DFT results

| formula | symmetry | case | theory | remark | electron effective mass [m_0] |
|---|---|---|---|---|---|
| Cs2UO2Cl4 | C2/m | (001) biaxial strain, ε_∥ = +2.25%, ε_⊥ = 0 | HSE06 | doubtful | 8.20 |
| Au2InAsSe4 | I-4 | constrained to the Au2GaAsSe4 lattice | mBJ | - | 0.33 |
| GaAl4AsSb4 | Imm2 | - | r²SCAN | - | 0.12 |
| CaInNO | Pca21 | - | r²SCAN | - | 0.28 |
| NiPt3O8 | P-3m1 | +0.75% biaxial strain in the (0001) plane | r²SCAN | - | 1.98 |
| PbCd3S4 | Cc | - | PBEsol | - | 0.37 |
| Cd3Hg2Zn3S8 | P3m1 | -0.5% uniaxial strain along [0001] | PBEsol | - | 0.09 |
| ScHI2 | R3m | +1.5% [1-100]/[0001] shear strain | LDA | doubtful: the result may have an error that comes from the set-up or the analysis | 0.83 |
| HfPt2S6 | C2/m | - | r²SCAN+D3(BJ) | - | 0.61 |
| Cu2AlBSe4 | I-4 | - | OFR2 | - | 0.15 |
| LaBr3 | R-3 | constrained to the YBr3 lattice | rVV10 | - | 1.81 |
| Na2InGaTe4 | Amm2 | - | sX-LDA | - | 0.15 |
| huntite-type YAl3B4O12 | - | - | HSE06 | - | 2.15 |
| K2MnS2 | Ibam | -1.5% uniaxial strain along [100] | PBEsol | - | 3.97 |
| Mg4Zn3CdS8 | C2 | - | r²SCAN | - | 0.24 |
| Li10SiP2Se12 | P42mc | - | r²SCAN+D3(BJ) | - | 0.45 |